Computed values

* PbHgSiSe4 (I-4): r2SCAN with spin-orbit coupling r²SCAN single-axis weight of the spin polarisation at the bottom of the conduction band 50 %, r2SCAN VBM valley splitting 0.000 meV
* CuPt-ordered Ga2AsP (R3m): r2SCAN with spin-orbit coupling r²SCAN single-axis weight of the spin polarisation at the bottom of the conduction band 50 %, r2SCAN overall share of conduction-band-edge spins along a single axis 50 %, r2SCAN VBM valley splitting 0.000 meV
* TlSbSe2 (R3m): r2SCAN with spin-orbit coupling r²SCAN single-axis weight of the spin polarisation at the bottom of the conduction band 50 %, r2SCAN spin splitting at the conduction band minimum 128 meV, fraction of the valence-band-edge spin texture along a single axis (r2SCAN) 50 %, r²SCAN spin-splitting energy ΔE at the VBM 104 meV, CBM Rashba splitting parameter calculated with r²SCAN 1.50 eV Å
* thallium tin fluoride TlSnF3 (R3m): r2SCAN with spin-orbit coupling r²SCAN single-axis weight of the spin polarisation at the bottom of the conduction band 100 %, r2SCAN spin splitting at the conduction band minimum 134 meV, fraction of the valence-band-edge spin texture along a single axis (r2SCAN) 50 %, r²SCAN spin-splitting energy ΔE at the VBM 5 meV, CBM Rashba splitting parameter calculated with r²SCAN 0.85 eV Å
* indium niobium telluride In3NbTe4 (I-43m): r2SCAN with spin-orbit coupling r²SCAN single-axis weight of the spin polarisation at the bottom of the conduction band 100 %, r2SCAN spin splitting at the conduction band minimum 46 meV, fraction of the valence-band-edge spin texture along a single axis (r2SCAN) 100 %, r²SCAN spin-splitting energy ΔE at the VBM 18 meV, CBM k-linear spin-splitting strength (r2SCAN+SOC) 0.65 eV Å
* NaPb3SbS5 (P1): r2SCAN with spin-orbit coupling r²SCAN single-axis weight of the spin polarisation at the bottom of the conduction band 81 %, r2SCAN spin splitting at the conduction band minimum 75 meV, fraction of the valence-band-edge spin texture along a single axis (r2SCAN) 79 %, r²SCAN spin-splitting energy ΔE at the VBM 27 meV, CBM Rashba splitting parameter calculated with r²SCAN 1.18 eV Å
* TlPbSeF (R3m): r2SCAN with spin-orbit coupling r²SCAN single-axis weight of the spin polarisation at the bottom of the conduction band 55 %, r2SCAN VBM valley splitting 0.000 meV
* mercury aluminum telluride HgAl2Te4 (I-4): r2SCAN with spin-orbit coupling r²SCAN single-axis weight of the spin polarisation at the bottom of the conduction band 50 %, r2SCAN spin splitting at the conduction band minimum 2 meV, r²SCAN spin-splitting energy ΔE at the VBM 0.000 meV, Δ_SO (r2SCAN+SOC) 0.802 eV, CBM k-linear spin-splitting strength (r2SCAN+SOC) 0.23 eV Å
* BiInSe2I (R3m): r2SCAN with spin-orbit coupling r²SCAN single-axis weight of the spin polarisation at the bottom of the conduction band 50 %, r2SCAN spin splitting at the conduction band minimum 313 meV, fraction of the valence-band-edge spin texture along a single axis (r2SCAN) 50 %, r²SCAN spin-splitting energy ΔE at the VBM 62 meV, CBM k-linear spin-splitting strength (r2SCAN+SOC) 2.67 eV Å
* cesium lead selenide Cs4PbSe3 (Amm2): r2SCAN with spin-orbit coupling r²SCAN single-axis weight of the spin polarisation at the bottom of the conduction band 82 %, r2SCAN VBM valley splitting 0.000 meV
* CuZnTeI (Pmm2): r2SCAN with spin-orbit coupling r²SCAN single-axis weight of the spin polarisation at the bottom of the conduction band 83 %, r2SCAN VBM valley splitting 0.000 meV
* YAgPo2 (P3m1): r2SCAN with spin-orbit coupling r²SCAN single-axis weight of the spin polarisation at the bottom of the conduction band 50 %, r2SCAN spin splitting at the conduction band minimum 59 meV, r²SCAN spin-splitting energy ΔE at the VBM 1 meV, CBM k-linear spin-splitting strength (r2SCAN+SOC) 1.90 eV Å, linear-in-k spin-splitting parameter of the valence band edge from r²SCAN 0.06 eV Å